Calculated properties

[HSE06 hybrid DFT] indium gallium zinc oxide (InGaZnO₄) [P2/m, no. 10], substitutional Tc on the Ga site, Ga and Zn ordered in rows, charge +1, spin 3/2, about Cs symmetry, nucleus: In with 6 O at 2.13 to 2.23 Å, 3.66 Å from the atom with the most spin, mean of 2 alike (remark: the isotropic part lacks core polarization): A(¹¹⁵In) principal value (smallest in magnitude) = 17.7 MHz, intermediate-magnitude principal value of the ¹¹⁵In hyperfine tensor = 17.9 MHz, ¹¹⁵In hyperfine A-tensor eigenvalue with the largest absolute value = 21.8 MHz
[HSE06 hybrid DFT] indium monophosphide (InP), substitutional Si on the P site, charge 0, spin 1/2, about Cs symmetry, nucleus: In with 3 P at 2.54 to 2.56 Å and 1 Si at 2.65 Å, 2.65 Å from the atom with the most spin (remark: sensitive to the k-mesh; rough, as it's sensitive to the k-mesh; the isotropic part lacks core polarization): A(¹¹⁵In) principal value (smallest in magnitude) = 89.8 MHz, intermediate-magnitude principal value of the ¹¹⁵In hyperfine tensor = -91.3 MHz, ¹¹⁵In hyperfine A-tensor eigenvalue with the largest absolute value = -93.6 MHz